Calculated properties

non-crystalline SiO2 with 4.1 surface OH groups per square nanometer, (dimethylamino)trimethylsilane adsorbed, 1.45 nm² cell | transition-state theory on optB88-vdW//r2SCAN+rVV10 (remark: not checked against measurements; one patch of a glass that a learned potential made; the slab has a lower form) | Arrhenius activation energy of molecular desorption at 250 °C: 1.21 eV | lg(k_des/s⁻¹), molecular desorption, T = 150 °C: 4.0 | lg(k_des/s⁻¹), molecular desorption, T = 250 °C: 6.7 | lg(k_des/s⁻¹), molecular desorption, T = 350 °C: 8.6 | lg(k_des/s⁻¹), molecular desorption, T = 450 °C: 9.9
non-crystalline Al2O3 with 7.2 surface OH groups per square nanometer, MoO2Cl2 adsorbed on a full inhibitor layer of methanethiol (bound by MeSH + OH* → CH3S* + H2O; 4.5 per nm²), less one molecule per cell,, 1.11 nm² cell | transition-state theory on rev-vdW-DF2//r2SCAN+rVV10 (remark: not checked against measurements; one patch of a glass that a learned potential made; the slab has a lower form; with estimated vibrations) | Arrhenius activation energy of molecular desorption at 400 °C: 1.20 eV | lg(k_des/s⁻¹), molecular desorption, T = 250 °C: 7.5 | lg(k_des/s⁻¹), molecular desorption, T = 400 °C: 10.1 | lg(k_des/s⁻¹), molecular desorption, T = 550 °C: 11.7
β-Si3N4(0001) with 6.0 Si-H and 6.0 NH per nm², HfCl4 adsorbed, 1.50 nm² cell | transition-state theory on r2SCAN+rVV10 (remark: not checked against measurements) | Arrhenius activation energy of molecular desorption at 250 °C: 0.56 eV | log10 of the attempt frequency for molecular desorption in s⁻¹ at 250 °C: 16.3 | lg(k_des/s⁻¹), molecular desorption, T = 150 °C: 9.6 | lg(k_des/s⁻¹), molecular desorption, T = 250 °C: 10.9 | lg(k_des/s⁻¹), molecular desorption, T = 350 °C: 11.8 | lg(k_des/s⁻¹), molecular desorption, T = 450 °C: 12.4
non-crystalline HfO2 with 6.7 surface OH groups per square nanometer, HfI4 adsorbed on a full inhibitor layer of butanethiol (bound by BuSH + OH* → C4H9S* + H2O; 3.3 per nm²), less one molecule per cell,, 1.19 nm² cell | transition-state theory on ωB97M-V//r2SCAN+rVV10 (remark: not checked against measurements; one patch of a glass that a learned potential made; with estimated vibrations) | Arrhenius activation energy of molecular desorption at 250 °C: 1.89 eV | lg(k_des/s⁻¹), molecular desorption, T = 150 °C: -3.7 | lg(k_des/s⁻¹), molecular desorption, T = 250 °C: 0.7 | lg(k_des/s⁻¹), molecular desorption, T = 350 °C: 3.6
bare Ru(0001), (cyclopentadienyl)tris(dimethylamido)hafnium adsorbed on a full inhibitor layer of benzotriazole (bound by benzotriazole → C6H5N3*; 1.9 per nm²), less one molecule per cell,, 1.57 nm² cell | transition-state theory on rev-vdW-DF2//r2SCAN+rVV10 (remark: not checked against measurements; with estimated vibrations) | Arrhenius activation energy of molecular desorption at 250 °C: 1.28 eV | lg(k_des/s⁻¹), molecular desorption, T = 150 °C: 8.6 | lg(k_des/s⁻¹), molecular desorption, T = 250 °C: 11.5
bare Mo(110) surface, 3-hexyne adsorbed, 1.12 nm² cell | transition-state theory on optB88-vdW//r2SCAN+rVV10 (remark: not checked against measurements) | Arrhenius activation energy of molecular desorption at 250 °C: 3.99 eV | lg(k_des/s⁻¹), molecular desorption, T = 150 °C: -28.7 | lg(k_des/s⁻¹), molecular desorption, T = 250 °C: -19.6 | lg(k_des/s⁻¹), molecular desorption, T = 350 °C: -13.4 | lg(k_des/s⁻¹), molecular desorption, T = 450 °C: -9.0
non-crystalline Ta2O5 with 4.7 surface OH groups per square nanometer, tricarbonyl(trimethylenemethane)ruthenium adsorbed on a full inhibitor layer of acetylacetone (enol) (bound by Hacac + OH* → C5H7O2* + H2O; 3.1 per nm²), 1.27 nm² cell | transition-state theory on HSE06-D3(BJ)//r2SCAN+rVV10 (remark: not checked against measurements; one patch of a glass that a learned potential made; the slab has a lower form; with estimated vibrations) | Arrhenius activation energy of molecular desorption at 250 °C: 0.62 eV | lg(k_des/s⁻¹), molecular desorption, T = 150 °C: 10.1 | lg(k_des/s⁻¹), molecular desorption, T = 250 °C: 11.6 | lg(k_des/s⁻¹), molecular desorption, T = 350 °C: 12.5
clean TiN(100), (2,4-dimethylpentadienyl)(ethylcyclopentadienyl)ruthenium adsorbed on a full inhibitor layer of trimethoxy(propyl)silane (bound by Si(nPr)(OMe)3 → SiC5H13O2* + CH3O*; 1.7 per nm²), less one molecule per cell,, 1.78 nm² cell | transition-state theory on optB88-vdW//r2SCAN+rVV10 (remark: not checked against measurements; its electronic state is in doubt; with estimated vibrations) | Arrhenius activation energy of molecular desorption at 250 °C: 1.08 eV | lg(k_des/s⁻¹), molecular desorption, T = 150 °C: 6.1 | lg(k_des/s⁻¹), molecular desorption, T = 250 °C: 8.5 | lg(k_des/s⁻¹), molecular desorption, T = 350 °C: 10.2
bare W(110) surface, (dimethylamino)dimethyl(octyl)silane adsorbed, 1.48 nm² cell | transition-state theory on optB88-vdW//r2SCAN+rVV10 (remark: not checked against measurements; crowded by its periodic images) | Arrhenius activation energy of molecular desorption at 250 °C: 2.11 eV | lg(k_des/s⁻¹), molecular desorption, T = 150 °C: -3.5 | lg(k_des/s⁻¹), molecular desorption, T = 250 °C: 1.3 | lg(k_des/s⁻¹), molecular desorption, T = 350 °C: 4.5 | lg(k_des/s⁻¹), molecular desorption, T = 450 °C: 6.8